DFT results

| formula | symmetry | theory | result |
|---|---|---|---|
| NiTeO4 | P2/c, #13 | r2SCAN+U, with HSE06's ε∞ | max. Gamma-point phonon frequency (incl. LO/TO splitting) 804 cm-1; birefringence Δn at zero frequency 0.33 |
| CrMgP2O7 | C2, #5 | r2SCAN+U, with HSE06's ε∞ | max. Gamma-point phonon frequency (incl. LO/TO splitting) 1259 cm-1 |